Relaxed structures from a DFT study of Ru substituting for Ni at the coincidence interface of NiAl(110) with Ta-terminated WC-type TaN(0001)

They can include metastable forms and reference structures, such as a clean host or a free molecule. Learned potentials proposed many of the starting structures, and made any amorphous part.

A periodic cell (Al78N60Ni77RuTa80), relaxed in r2SCAN with the first 66 atoms held:
296
Lattice="-8.5906 8.0993 0 -5.7271 -12.149 0 -0.0582 0.4346 23.472" pbc="T T T"
Ni -6.718 -8.091 0.208
Ni -8.602 -3.862 0.227
Ni -9.191 -7.837 0.317
Ni -6.102 -4.305 0.259
Ni -3.56 -4.176 0.258
Ni -12.082 -3.805 0.308
Ni -11.728 -0.152 0.332
Ni -0.564 -0.095 0.284
Ni -8.913 0.208 0.302
Ni -9.167 4.173 0.252
Ni -5.968 4.305 0.345
Al -4.942 -9.923 0.364
Al -4.818 -6.424 0.356
Al -10.448 -5.653 0.384
Al -2.179 -2.166 0.442
Al -10.343 -2.115 0.378
Al -7.555 -1.764 0.414
Al -1.997 1.885 0.4
Al -10.459 2.085 0.374
Al -7.443 2.376 0.408
Al -7.668 6.096 0.378
Al -4.993 -2.033 0.492
Ni -3.462 -0.178 0.512
Ni -6.156 0.343 0.475
Al -4.598 2.141 0.517
Al -7.687 -6.005 0.758
N -4.347 -6.405 20.047
N -5.057 -9.253 20.054
N -7.192 -7.238 20.104
N -9.377 -5.212 20.108
N -6.496 -4.389 20.088
N -3.619 -3.574 20.053
N -11.529 -3.186 20.069
N -8.662 -2.391 20.101
N -5.774 -1.571 20.094
N -2.891 -0.736 20.09
N -10.801 -0.348 20.075
N -7.946 0.446 20.101
N -5.075 1.257 20.11
N -2.199 2.089 20.079
N -10.095 2.502 20.054
N -7.24 3.281 20.074
N -4.354 4.089 20.077
N -9.35 5.323 20.077
N -6.504 6.116 20.08
N -8.64 8.171 20.066
Ta -6.258 -10.439 21.516
Ta -8.389 -8.433 21.543
Ta -5.473 -7.631 21.539
Ta -10.57 -6.49 21.504
Ta -4.807 -4.744 21.475
Ta -12.706 -4.4 21.525
Ta -6.971 -2.798 21.55
Ta -4.045 -1.955 21.532
Ta -12.017 -1.556 21.528
Ta -1.183 -1.141 21.531
Ta -9.159 -0.771 21.541
Ta -11.3 1.288 21.519
Ta -8.502 2.066 21.524
Ta -5.632 2.887 21.543
Ta -10.563 4.123 21.522
Ta -7.689 4.861 21.549
Ta -7.681 -5.612 21.599
Ta -9.924 -3.611 21.555
Ta -6.274 0.002 21.598
Ta -3.388 0.92 21.597
Ni -11.933 -1.979 2.338
Ni -6.309 -10.12 2.41
Al -4.824 -8.126 2.39
Ni -3.383 -6.111 2.351
Ni -11.898 -5.951 2.375
Al -4.82 -4.062 2.414
Al -13.416 -3.999 2.358
Al -1.975 -4.047 2.376
Al -10.46 -3.932 2.399
Ni -8.975 -1.94 2.43
Al -10.439 0.044 2.373
Al -1.964 -0.022 2.434
Ni -9.026 2.113 2.378
Al -7.619 4.171 2.379
Ni -9.129 6.107 2.384
Al -7.716 -8.086 2.463
Ni -6.174 -6.084 2.531
Al -7.604 -3.983 2.472
Ni -6.242 -1.952 2.541
Ni -3.47 -2.021 2.512
Al -7.617 0.118 2.452
Al -4.823 0.052 2.517
Ni -3.354 2.031 2.525
Ni -6.17 2.131 2.493
Al -4.774 4.135 2.453
Ni -9.155 -6.006 2.57
Ni -6.238 -8.062 4.438
Ni -11.95 -3.982 4.376
Ni -3.38 -3.992 4.428
Al -13.379 -1.985 4.39
Al -10.501 -1.981 4.415
Ni -11.917 0.025 4.378
Ni -0.5 0.028 4.432
Al -10.511 2.072 4.4
Ni -9.083 4.104 4.381
Al -7.647 6.123 4.409
Al -7.666 -10.096 4.477
Ni -9.13 -8.057 4.502
Al -4.767 -6.053 4.458
Al -10.561 -6.022 4.516
Al -7.677 -6.046 4.506
Ni -9.089 -4.021 4.477
Ni -6.242 -4.048 4.49
Al -7.668 -1.99 4.524
Al -4.838 -1.99 4.537
Al -1.938 -1.995 4.452
Ni -3.392 0.022 4.509
Ni -9.072 0.052 4.466
Ni -6.254 0.051 4.541
Al -7.662 2.083 4.479
Al -4.811 2.061 4.526
Ni -6.224 4.083 4.453
Ni -6.205 -10.081 6.419
Al -4.765 -8.063 6.409
Ni -3.363 -6 6.433
Al -13.378 -4.015 6.419
Ni -11.936 -1.992 6.429
Al -10.531 0.041 6.445
Al -10.519 4.095 6.441
Al -7.677 -8.067 6.472
Ni -6.237 -6.064 6.495
Ni -11.983 -6.039 6.514
Al -10.544 -4.032 6.481
Al -7.691 -4.021 6.54
Al -4.845 -4.003 6.462
Ni -9.131 -2.001 6.51
Ni -3.365 -1.998 6.505
Al -1.933 0.033 6.453
Ni -9.116 2.066 6.487
Ni -3.382 2.063 6.499
Al -7.644 4.069 6.455
Al -4.83 4.07 6.542
Ni -9.062 6.108 6.453
Ni -9.121 -6.056 6.557
Ni -6.277 -1.982 6.575
Al -7.696 0.027 6.552
Al -4.811 0.028 6.555
Ni -6.247 2.024 6.561
Ni -6.187 -8.089 8.39
Ni -3.475 -3.992 8.399
Al -13.35 -2.015 8.433
Ni -11.949 0.05 8.436
Ni -0.508 0.064 8.411
Ni -9.044 4.048 8.407
Al -7.653 -10.058 8.465
Ni -9.069 -8.064 8.543
Al -4.844 -6.031 8.479
Ni -12.029 -4.093 8.47
Al -10.579 -2.061 8.534
Al -1.881 -1.979 8.484
Ni -9.206 -0.013 8.549
Ni -3.279 0.046 8.517
Al -10.591 2.047 8.487
Al -7.691 6.042 8.537
Al -10.577 -6.12 8.569
Al -7.652 -6.006 8.551
Ni -9.174 -4.05 8.567
Ni -6.221 -3.95 8.562
Al -7.733 -1.989 8.589
Al -4.777 -1.92 8.557
Ni -6.26 0.037 8.617
Al -7.728 1.99 8.562
Al -4.753 2.036 8.577
Ni -6.272 3.985 8.607
Al -10.595 4.066 10.192
Ni -6.193 -9.939 10.368
Al -4.682 -8.159 10.406
Al -7.439 -7.9 10.492
Al -10.74 -4.356 10.549
Al -13.62 -4.123 10.456
Ni -12.004 -2.347 10.54
Al -1.883 0.203 10.534
Ni -6.199 -5.833 10.601
Al -7.735 -3.985 10.57
Al -4.804 -3.628 10.571
Ni -6.401 -1.768 10.644
Al -10.656 -0.148 10.568
Al -4.658 -0.094 10.578
Al -7.838 0.199 10.596
Ni -6.024 1.883 10.624
Ni -3.221 2.206 10.643
Al -7.73 3.691 10.598
Al -4.745 4.123 10.576
Ni -8.981 -6.049 10.679
Ru -3.616 -5.92 10.675
Ni -9.208 -2.109 10.666
Ni -2.95 -1.886 10.695
Ni -9.577 1.994 10.746
Ni -9.06 5.797 10.684
Ni -6.529 5.906 10.705
Ta -6.256 -10.509 12.801
Ta -10.53 4.117 12.827
Ta -8.489 -8.444 12.894
Ta -5.571 -7.613 12.869
Ta -10.541 -6.399 12.887
Ta -7.662 -5.652 12.884
Ta -4.809 -4.852 12.936
Ta -12.625 -4.38 12.892
Ta -9.77 -3.55 12.899
Ta -6.966 -2.779 12.907
Ta -4.178 -1.976 12.876
Ta -11.97 -1.503 12.859
Ta -1.225 -1.18 12.878
Ta -9.104 -0.72 12.915
Ta -6.269 0.065 12.904
Ta -3.414 0.863 12.887
Ta -11.207 1.278 12.905
Ta -8.309 2.084 12.891
Ta -5.559 2.915 12.907
Ta -7.657 4.974 12.944
N -5.063 -9.26 14.319
N -9.336 -5.198 14.347
N -3.634 -3.585 14.329
N -11.473 -3.157 14.338
N -2.922 -0.763 14.328
N -2.208 2.075 14.322
N -10.037 2.487 14.336
N -9.344 5.335 14.339
N -8.628 8.158 14.322
N -7.22 -7.238 14.352
N -4.33 -6.43 14.354
N -6.493 -4.407 14.359
N -8.628 -2.357 14.367
N -5.788 -1.564 14.363
N -10.77 -0.34 14.365
N -7.902 0.466 14.378
N -5.058 1.278 14.354
N -7.195 3.318 14.382
N -4.353 4.129 14.366
N -6.468 6.149 14.363
Ta -6.252 -10.47 15.74
Ta -10.543 4.112 15.745
Ta -8.401 -8.448 15.77
Ta -5.539 -7.643 15.758
Ta -10.543 -6.411 15.78
Ta -7.685 -5.612 15.779
Ta -4.821 -4.802 15.775
Ta -12.691 -4.383 15.762
Ta -9.827 -3.579 15.776
Ta -6.967 -2.777 15.785
Ta -4.105 -1.966 15.766
Ta -11.978 -1.556 15.758
Ta -1.243 -1.15 15.758
Ta -9.11 -0.746 15.786
Ta -6.249 0.061 15.787
Ta -3.388 0.867 15.77
Ta -11.258 1.277 15.773
Ta -8.394 2.092 15.78
Ta -5.534 2.899 15.785
Ta -7.681 4.928 15.786
N -5.063 -9.256 17.197
N -7.21 -7.231 17.218
N -4.347 -6.424 17.204
N -9.352 -5.206 17.224
N -6.499 -4.4 17.222
N -3.623 -3.58 17.202
N -11.502 -3.179 17.21
N -8.639 -2.372 17.227
N -5.775 -1.562 17.225
N -2.911 -0.747 17.212
N -10.787 -0.347 17.214
N -7.921 0.461 17.228
N -5.057 1.27 17.228
N -2.196 2.082 17.208
N -10.07 2.496 17.205
N -7.207 3.297 17.225
N -4.345 4.104 17.221
N -9.358 5.328 17.206
N -6.491 6.138 17.216
N -8.639 8.164 17.198
Ta -6.256 -10.465 18.64
Ta -5.541 -7.63 18.647
Ta -4.826 -4.795 18.639
Ta -12.701 -4.397 18.648
Ta -11.986 -1.56 18.646
Ta -11.27 1.278 18.644
Ta -10.55 4.118 18.639
Ta -8.404 -8.447 18.66
Ta -10.553 -6.426 18.658
Ta -7.69 -5.613 18.681
Ta -9.839 -3.591 18.666
Ta -6.977 -2.777 18.671
Ta -4.105 -1.956 18.657
Ta -1.242 -1.148 18.651
Ta -9.123 -0.757 18.667
Ta -6.256 0.053 18.68
Ta -3.392 0.87 18.671
Ta -8.409 2.078 18.658
Ta -5.543 2.882 18.669
Ta -7.691 4.918 18.658

A periodic cell (Al78N60Ni77RuTa80), relaxed in r2SCAN with the first 66 atoms held:
296
Lattice="-8.5906 8.0993 0 -5.7271 -12.149 0 -0.0582 0.4346 23.472" pbc="T T T"
Ni -6.718 -8.091 0.208
Ni -8.602 -3.862 0.227
Ni -9.191 -7.837 0.317
Ni -6.102 -4.305 0.259
Ni -3.56 -4.176 0.258
Ni -12.082 -3.805 0.308
Ni -11.728 -0.152 0.332
Ni -0.564 -0.095 0.284
Ni -8.913 0.208 0.302
Ni -9.167 4.173 0.252
Ni -5.968 4.305 0.345
Al -4.942 -9.923 0.364
Al -4.818 -6.424 0.356
Al -10.448 -5.653 0.384
Al -2.179 -2.166 0.442
Al -10.343 -2.115 0.378
Al -7.555 -1.764 0.414
Al -1.997 1.885 0.4
Al -10.459 2.085 0.374
Al -7.443 2.376 0.408
Al -7.668 6.096 0.378
Al -4.993 -2.033 0.492
Ni -3.462 -0.178 0.512
Ni -6.156 0.343 0.475
Al -4.598 2.141 0.517
Al -7.687 -6.005 0.758
N -4.347 -6.405 20.047
N -5.057 -9.253 20.054
N -7.192 -7.238 20.104
N -9.377 -5.212 20.108
N -6.496 -4.389 20.088
N -3.619 -3.574 20.053
N -11.529 -3.186 20.069
N -8.662 -2.391 20.101
N -5.774 -1.571 20.094
N -2.891 -0.736 20.09
N -10.801 -0.348 20.075
N -7.946 0.446 20.101
N -5.075 1.257 20.11
N -2.199 2.089 20.079
N -10.095 2.502 20.054
N -7.24 3.281 20.074
N -4.354 4.089 20.077
N -9.35 5.323 20.077
N -6.504 6.116 20.08
N -8.64 8.171 20.066
Ta -6.258 -10.439 21.516
Ta -8.389 -8.433 21.543
Ta -5.473 -7.631 21.539
Ta -10.57 -6.49 21.504
Ta -4.807 -4.744 21.475
Ta -12.706 -4.4 21.525
Ta -6.971 -2.798 21.55
Ta -4.045 -1.955 21.532
Ta -12.017 -1.556 21.528
Ta -1.183 -1.141 21.531
Ta -9.159 -0.771 21.541
Ta -11.3 1.288 21.519
Ta -8.502 2.066 21.524
Ta -5.632 2.887 21.543
Ta -10.563 4.123 21.522
Ta -7.689 4.861 21.549
Ta -7.681 -5.612 21.599
Ta -9.924 -3.611 21.555
Ta -6.274 0.002 21.598
Ta -3.388 0.92 21.597
Ni -3.38 -6.105 2.347
Ni -11.93 -1.975 2.339
Ni -6.304 -10.116 2.407
Al -4.821 -8.119 2.392
Ni -11.888 -5.945 2.376
Al -4.812 -4.056 2.41
Al -13.408 -3.994 2.357
Al -1.964 -4.043 2.376
Al -10.448 -3.927 2.404
Ni -8.967 -1.933 2.425
Al -1.957 -0.016 2.428
Al -10.437 0.051 2.369
Al -7.605 0.126 2.447
Ni -9.018 2.119 2.377
Al -7.61 4.176 2.382
Ni -9.121 6.118 2.373
Al -7.706 -8.076 2.47
Ni -6.173 -6.075 2.537
Al -7.596 -3.974 2.474
Ni -3.46 -2.015 2.508
Ni -6.232 -1.942 2.541
Al -4.809 0.062 2.515
Ni -3.341 2.043 2.523
Ni -6.156 2.138 2.494
Al -4.762 4.145 2.456
Ni -9.14 -5.998 2.579
Ni -11.945 -3.967 4.381
Ni -3.369 -3.976 4.421
Al -13.378 -1.971 4.388
Al -10.491 -1.968 4.409
Al -1.918 -1.987 4.444
Ni -11.911 0.039 4.379
Ni -0.492 0.036 4.415
Ni -9.057 0.063 4.439
Al -10.5 2.082 4.398
Ni -9.067 4.103 4.388
Al -7.636 6.129 4.405
Al -7.651 -10.079 4.482
Ni -9.105 -8.035 4.518
Ni -6.231 -8.045 4.451
Al -10.544 -6.005 4.521
Al -7.66 -6.025 4.521
Al -4.755 -6.039 4.457
Ni -9.071 -3.993 4.495
Ni -6.22 -4.029 4.49
Al -7.649 -1.974 4.522
Al -4.816 -1.973 4.53
Ni -3.367 0.032 4.507
Ni -6.229 0.07 4.534
Al -7.645 2.096 4.476
Al -4.78 2.078 4.526
Ni -6.201 4.093 4.457
Ni -6.196 -10.051 6.432
Al -4.757 -8.04 6.414
Ni -3.355 -5.977 6.432
Al -13.378 -3.998 6.409
Ni -11.941 -1.988 6.416
Al -10.528 0.054 6.416
Al -10.492 4.107 6.426
Ni -9.049 6.122 6.447
Al -7.643 -8.034 6.506
Ni -11.972 -6.014 6.515
Ni -6.205 -6.029 6.512
Al -10.528 -4.018 6.481
Al -7.662 -4.002 6.545
Al -4.813 -3.98 6.463
Ni -9.114 -1.99 6.507
Ni -3.335 -1.973 6.493
Al -7.651 0.039 6.521
Al -1.913 0.06 6.457
Ni -9.092 2.063 6.499
Ni -6.205 2.052 6.545
Ni -3.344 2.092 6.515
Al -7.625 4.085 6.453
Ni -9.098 -6.035 6.574
Ni -6.232 -1.971 6.564
Al -4.778 0.051 6.552
Al -4.803 4.097 6.554
Ni -3.405 -3.955 8.38
Al -13.362 -1.978 8.444
Ni -11.945 0.017 8.422
Ni -0.486 0.087 8.405
Ni -9.029 4.074 8.409
Al -7.603 -10.007 8.507
Ni -6.116 -8.001 8.453
Al -4.761 -5.978 8.502
Ni -12.03 -4.053 8.45
Al -10.564 -2.072 8.527
Al -1.858 -1.94 8.482
Ru -9.161 0.018 8.549
Ni -3.262 0.085 8.527
Al -10.594 2.074 8.481
Al -7.674 6.069 8.534
Ni -9.037 -8.021 8.572
Al -10.573 -6.095 8.573
Al -7.614 -5.976 8.573
Ni -9.147 -4.055 8.57
Ni -6.177 -3.942 8.57
Al -7.682 -2.008 8.585
Al -4.741 -1.904 8.557
Ni -6.229 0.049 8.61
Al -7.667 2.028 8.551
Al -4.721 2.068 8.581
Ni -6.263 4.008 8.612
Al -10.554 4.108 10.198
Al -13.599 -4.076 10.448
Ni -6.127 -9.83 10.456
Al -4.616 -7.993 10.454
Al -7.43 -7.814 10.537
Al -10.756 -4.275 10.523
Ni -12.022 -2.279 10.501
Al -1.855 0.247 10.538
Ni -6.026 -5.832 10.596
Ni -3.515 -5.797 10.65
Al -7.686 -4.016 10.579
Al -4.75 -3.631 10.569
Al -10.636 -0.159 10.577
Al -4.647 -0.086 10.58
Al -7.798 0.226 10.621
Ni -5.998 1.899 10.628
Al -7.715 3.702 10.608
Al -4.739 4.121 10.583
Ni -9.085 -6.001 10.689
Ni -9.166 -2.103 10.655
Ni -2.92 -1.855 10.704
Ni -6.371 -1.779 10.654
Ni -3.188 2.239 10.66
Ni -9.008 5.836 10.693
Ni -6.479 5.929 10.704
Ni -9.624 2.006 10.752
Ta -6.282 -10.525 12.826
Ta -11.989 -1.5 12.842
Ta -10.542 4.1 12.824
Ta -8.499 -8.452 12.906
Ta -5.625 -7.638 12.892
Ta -10.552 -6.4 12.896
Ta -7.679 -5.664 12.889
Ta -4.848 -4.87 12.927
Ta -12.634 -4.384 12.891
Ta -9.774 -3.551 12.89
Ta -6.976 -2.776 12.907
Ta -4.186 -1.995 12.87
Ta -1.239 -1.184 12.879
Ta -9.115 -0.717 12.916
Ta -6.273 0.064 12.906
Ta -3.424 0.855 12.89
Ta -11.25 1.283 12.886
Ta -8.328 2.088 12.894
Ta -5.567 2.915 12.911
Ta -7.663 4.974 12.951
N -5.078 -9.269 14.324
N -9.345 -5.2 14.348
N -3.647 -3.592 14.319
N -11.482 -3.16 14.334
N -2.931 -0.769 14.329
N -2.22 2.07 14.334
N -10.052 2.48 14.325
N -9.356 5.329 14.339
N -8.638 8.151 14.329
N -7.237 -7.246 14.364
N -4.353 -6.439 14.355
N -6.504 -4.411 14.356
N -8.638 -2.355 14.363
N -5.795 -1.567 14.361
N -10.787 -0.339 14.351
N -7.913 0.466 14.376
N -5.066 1.276 14.358
N -7.205 3.316 14.383
N -4.363 4.125 14.374
N -6.477 6.148 14.368
Ta -6.261 -10.476 15.749
Ta -10.554 4.108 15.742
Ta -8.412 -8.452 15.778
Ta -5.548 -7.646 15.765
Ta -10.551 -6.412 15.784
Ta -7.694 -5.613 15.782
Ta -4.828 -4.806 15.77
Ta -12.698 -4.385 15.764
Ta -9.835 -3.579 15.773
Ta -6.975 -2.779 15.784
Ta -4.112 -1.97 15.763
Ta -11.986 -1.559 15.754
Ta -1.251 -1.156 15.76
Ta -9.12 -0.746 15.783
Ta -6.257 0.059 15.787
Ta -3.397 0.863 15.773
Ta -11.269 1.274 15.763
Ta -8.404 2.089 15.779
Ta -5.543 2.896 15.789
Ta -7.69 4.925 15.788
N -5.067 -9.259 17.199
N -7.216 -7.232 17.221
N -4.352 -6.426 17.203
N -9.357 -5.206 17.225
N -6.504 -4.401 17.221
N -3.63 -3.583 17.2
N -11.507 -3.179 17.209
N -8.645 -2.373 17.225
N -5.78 -1.564 17.224
N -2.917 -0.75 17.213
N -10.794 -0.348 17.21
N -7.927 0.46 17.227
N -5.064 1.268 17.23
N -2.203 2.078 17.212
N -10.078 2.492 17.201
N -7.214 3.295 17.226
N -4.351 4.102 17.225
N -9.365 5.325 17.206
N -6.497 6.137 17.218
N -8.644 8.16 17.201
Ta -6.259 -10.466 18.643
Ta -5.544 -7.631 18.648
Ta -4.829 -4.796 18.638
Ta -12.704 -4.398 18.648
Ta -11.988 -1.56 18.645
Ta -11.273 1.277 18.642
Ta -10.554 4.116 18.637
Ta -8.407 -8.448 18.663
Ta -10.556 -6.427 18.659
Ta -7.693 -5.613 18.683
Ta -9.842 -3.591 18.666
Ta -6.98 -2.778 18.67
Ta -4.108 -1.958 18.656
Ta -1.246 -1.15 18.652
Ta -9.126 -0.758 18.665
Ta -6.259 0.052 18.68
Ta -3.395 0.868 18.673
Ta -8.412 2.077 18.658
Ta -5.547 2.881 18.671
Ta -7.694 4.917 18.659

A periodic cell (Al78N60Ni77RuTa80), relaxed in r2SCAN with the first 66 atoms held:
296
Lattice="-8.5906 8.0993 0 -5.7271 -12.149 0 -0.0582 0.4346 23.472" pbc="T T T"
Ni -6.718 -8.091 0.208
Ni -8.602 -3.862 0.227
Ni -9.191 -7.837 0.317
Ni -6.102 -4.305 0.259
Ni -3.56 -4.176 0.258
Ni -12.082 -3.805 0.308
Ni -11.728 -0.152 0.332
Ni -0.564 -0.095 0.284
Ni -8.913 0.208 0.302
Ni -9.167 4.173 0.252
Ni -5.968 4.305 0.345
Al -4.942 -9.923 0.364
Al -4.818 -6.424 0.356
Al -10.448 -5.653 0.384
Al -2.179 -2.166 0.442
Al -10.343 -2.115 0.378
Al -7.555 -1.764 0.414
Al -1.997 1.885 0.4
Al -10.459 2.085 0.374
Al -7.443 2.376 0.408
Al -7.668 6.096 0.378
Al -4.993 -2.033 0.492
Ni -3.462 -0.178 0.512
Ni -6.156 0.343 0.475
Al -4.598 2.141 0.517
Al -7.687 -6.005 0.758
N -4.347 -6.405 20.047
N -5.057 -9.253 20.054
N -7.192 -7.238 20.104
N -9.377 -5.212 20.108
N -6.496 -4.389 20.088
N -3.619 -3.574 20.053
N -11.529 -3.186 20.069
N -8.662 -2.391 20.101
N -5.774 -1.571 20.094
N -2.891 -0.736 20.09
N -10.801 -0.348 20.075
N -7.946 0.446 20.101
N -5.075 1.257 20.11
N -2.199 2.089 20.079
N -10.095 2.502 20.054
N -7.24 3.281 20.074
N -4.354 4.089 20.077
N -9.35 5.323 20.077
N -6.504 6.116 20.08
N -8.64 8.171 20.066
Ta -6.258 -10.439 21.516
Ta -8.389 -8.433 21.543
Ta -5.473 -7.631 21.539
Ta -10.57 -6.49 21.504
Ta -4.807 -4.744 21.475
Ta -12.706 -4.4 21.525
Ta -6.971 -2.798 21.55
Ta -4.045 -1.955 21.532
Ta -12.017 -1.556 21.528
Ta -1.183 -1.141 21.531
Ta -9.159 -0.771 21.541
Ta -11.3 1.288 21.519
Ta -8.502 2.066 21.524
Ta -5.632 2.887 21.543
Ta -10.563 4.123 21.522
Ta -7.689 4.861 21.549
Ta -7.681 -5.612 21.599
Ta -9.924 -3.611 21.555
Ta -6.274 0.002 21.598
Ta -3.388 0.92 21.597
Ni -3.376 -6.1 2.343
Ni -11.926 -1.97 2.34
Ni -6.303 -10.105 2.406
Al -4.811 -8.115 2.386
Ni -11.889 -5.935 2.374
Al -13.411 -3.986 2.359
Al -4.808 -4.047 2.414
Al -1.966 -4.038 2.371
Al -10.446 -3.919 2.399
Ni -8.961 -1.926 2.429
Al -1.954 -0.007 2.432
Al -10.429 0.057 2.37
Ni -9.013 2.126 2.373
Al -7.603 4.183 2.376
Ni -9.124 6.112 2.375
Al -7.706 -8.069 2.465
Ni -6.162 -6.071 2.53
Al -7.586 -3.966 2.472
Ni -3.456 -2.006 2.514
Ni -6.224 -1.936 2.548
Al -7.601 0.131 2.451
Al -4.808 0.069 2.519
Ni -6.152 2.145 2.49
Ni -3.34 2.051 2.525
Al -4.76 4.154 2.451
Ni -9.141 -5.985 2.575
Ni -6.221 -8.025 4.429
Ni -3.354 -3.955 4.423
Ni -11.936 -3.948 4.379
Al -13.37 -1.951 4.388
Al -10.481 -1.95 4.409
Al -1.913 -1.958 4.448
Ni -11.902 0.055 4.377
Ni -0.488 0.072 4.432
Al -10.487 2.099 4.388
Ni -9.061 4.132 4.37
Ni -6.199 4.114 4.448
Al -7.634 6.155 4.404
Al -7.649 -10.058 4.484
Ni -9.107 -8.018 4.509
Al -10.545 -5.988 4.516
Al -7.659 -6.008 4.507
Al -4.738 -6.016 4.45
Ni -9.07 -3.985 4.479
Ni -6.216 -4.028 4.507
Al -7.64 -1.958 4.526
Al -4.814 -1.956 4.54
Ni -9.045 0.078 4.456
Ni -6.225 0.087 4.543
Ni -3.368 0.051 4.513
Al -7.636 2.114 4.47
Al -4.782 2.096 4.529
Ni -6.188 -10.007 6.441
Al -4.726 -8 6.394
Ni -3.314 -5.942 6.422
Al -13.372 -3.962 6.41
Ni -11.919 -1.957 6.413
Al -10.499 0.083 6.43
Al -10.476 4.145 6.419
Al -7.61 4.115 6.447
Al -7.659 -8.002 6.474
Ni -11.968 -5.978 6.509
Ni -6.196 -5.961 6.474
Al -10.52 -3.985 6.476
Al -7.659 -3.964 6.546
Al -4.796 -3.94 6.469
Ni -9.099 -1.961 6.505
Ni -3.324 -1.94 6.502
Al -7.668 0.07 6.547
Al -1.905 0.091 6.463
Ni -9.079 2.114 6.465
Ni -3.349 2.107 6.515
Al -4.801 4.122 6.547
Ni -9.037 6.153 6.451
Ni -9.102 -5.992 6.562
Ni -6.239 -1.927 6.587
Al -4.776 0.075 6.564
Ni -6.216 2.068 6.556
Ru -6.139 -7.938 8.449
Ni -12.027 -4.008 8.435
Ni -3.372 -3.913 8.384
Ni -11.899 0.063 8.427
Ni -0.476 0.101 8.415
Ni -9.016 4.097 8.392
Al -7.598 -9.991 8.53
Al -4.719 -5.91 8.487
Al -10.536 -2.015 8.508
Al -13.35 -1.945 8.457
Al -1.839 -1.911 8.49
Ni -9.187 0.039 8.531
Ni -3.235 0.114 8.54
Al -10.541 2.094 8.469
Al -7.652 6.095 8.541
Ni -9.026 -7.995 8.568
Al -10.569 -6.06 8.569
Al -7.631 -5.914 8.579
Ni -9.142 -4.004 8.569
Ni -6.169 -3.885 8.578
Al -7.703 -1.952 8.596
Al -4.729 -1.873 8.564
Ni -6.23 0.068 8.615
Al -7.696 2.028 8.554
Al -4.721 2.081 8.585
Ni -6.237 4.023 8.6
Al -10.506 4.149 10.199
Ni -6.11 -9.788 10.513
Al -4.57 -7.96 10.471
Al -10.771 -4.216 10.507
Al -13.574 -4.011 10.452
Ni -11.979 -2.215 10.468
Al -7.466 -7.759 10.564
Ni -5.963 -5.852 10.575
Ni -3.445 -5.762 10.611
Al -7.66 -4.026 10.584
Al -4.718 -3.622 10.566
Ni -6.371 -1.773 10.649
Al -10.583 -0.126 10.553
Al -4.643 -0.074 10.583
Al -7.825 0.205 10.589
Al -1.828 0.268 10.555
Ni -6.032 1.892 10.615
Al -7.687 3.73 10.594
Al -4.739 4.118 10.583
Ni -9.18 -5.951 10.714
Ni -9.161 -2.116 10.671
Ni -2.9 -1.829 10.714
Ni -9.585 2.041 10.743
Ni -3.203 2.234 10.667
Ni -8.968 5.885 10.704
Ni -6.439 5.951 10.706
Ta -6.289 -10.534 12.843
Ta -11.995 -1.504 12.831
Ta -10.553 4.105 12.828
Ta -8.5 -8.465 12.912
Ta -5.637 -7.648 12.896
Ta -10.556 -6.41 12.904
Ta -7.684 -5.664 12.886
Ta -4.858 -4.875 12.913
Ta -12.636 -4.398 12.893
Ta -9.775 -3.564 12.895
Ta -6.985 -2.774 12.909
Ta -4.195 -1.999 12.871
Ta -1.247 -1.19 12.889
Ta -9.118 -0.72 12.91
Ta -6.279 0.063 12.9
Ta -3.425 0.847 12.896
Ta -11.259 1.284 12.873
Ta -8.332 2.088 12.885
Ta -5.57 2.907 12.91
Ta -7.668 4.967 12.955
N -5.081 -9.274 14.325
N -4.358 -6.442 14.349
N -3.653 -3.594 14.318
N -11.485 -3.165 14.333
N -2.935 -0.772 14.334
N -10.793 -0.343 14.342
N -2.224 2.065 14.342
N -10.058 2.479 14.319
N -9.36 5.325 14.344
N -8.64 8.143 14.336
N -7.24 -7.25 14.365
N -9.349 -5.207 14.352
N -6.509 -4.413 14.353
N -8.643 -2.359 14.363
N -5.799 -1.568 14.362
N -7.917 0.464 14.371
N -5.071 1.271 14.358
N -7.209 3.312 14.383
N -4.367 4.119 14.378
N -6.482 6.141 14.373
Ta -10.558 4.105 15.742
Ta -6.262 -10.48 15.754
Ta -8.414 -8.455 15.781
Ta -5.55 -7.649 15.764
Ta -10.554 -6.416 15.787
Ta -7.696 -5.615 15.781
Ta -4.832 -4.809 15.766
Ta -12.701 -4.389 15.766
Ta -9.838 -3.582 15.774
Ta -6.978 -2.781 15.784
Ta -4.116 -1.973 15.764
Ta -11.989 -1.562 15.75
Ta -1.254 -1.16 15.764
Ta -9.124 -0.749 15.78
Ta -6.261 0.056 15.786
Ta -3.401 0.859 15.776
Ta -11.273 1.272 15.757
Ta -8.408 2.086 15.775
Ta -5.547 2.892 15.789
Ta -7.694 4.92 15.79
N -5.067 -9.261 17.2
N -7.218 -7.234 17.222
N -4.353 -6.427 17.2
N -9.359 -5.208 17.226
N -6.506 -4.403 17.22
N -3.633 -3.586 17.199
N -11.509 -3.181 17.209
N -8.647 -2.374 17.225
N -5.783 -1.565 17.224
N -2.92 -0.753 17.215
N -10.796 -0.349 17.207
N -7.93 0.458 17.225
N -5.067 1.265 17.23
N -2.205 2.076 17.215
N -10.081 2.489 17.2
N -7.216 3.292 17.226
N -4.354 4.099 17.227
N -9.367 5.321 17.208
N -6.499 6.134 17.22
N -8.646 8.157 17.204
Ta -6.26 -10.467 18.644
Ta -5.545 -7.631 18.648
Ta -4.83 -4.797 18.637
Ta -12.704 -4.399 18.649
Ta -11.989 -1.561 18.645
Ta -11.274 1.276 18.641
Ta -10.555 4.114 18.637
Ta -8.408 -8.449 18.664
Ta -10.557 -6.428 18.66
Ta -7.693 -5.614 18.683
Ta -9.843 -3.592 18.666
Ta -6.981 -2.779 18.669
Ta -4.11 -1.959 18.657
Ta -1.247 -1.151 18.653
Ta -9.128 -0.759 18.664
Ta -6.261 0.05 18.68
Ta -3.397 0.867 18.674
Ta -8.414 2.075 18.657
Ta -5.548 2.879 18.671
Ta -7.695 4.915 18.66
